{"compound": "LaNaSe2", "space_group": "#227", "method": "PBE", "energy of formation [eV per atom]": -1.75}